First-principles data

SrNiH3 (space group Pm-3m, no. 221) (at: R) was studied in r2SCAN, harmonic, where its lowest optical phonon at Γ (negative if imaginary) by r2SCAN equals 157 cm⁻¹, its highest phonon at Γ without the LO shift by r2SCAN equals 1056 cm⁻¹, its lowest phonon among the waves that double the cell (negative if imaginary) by r2SCAN equals -112 cm⁻¹, its top of the phonon spectrum by r2SCAN equals 1062 cm⁻¹, its frequency of the octahedra's tilt (negative if imaginary) by r2SCAN equals 812 cm⁻¹ and its lowest phonon at R (negative if imaginary) by r2SCAN equals -112 cm⁻¹.
Within r2SCAN+rVV10, wurtz-stannite Li2CdSnS4 is found to have a magnetic moment of 0.00 μB/atom.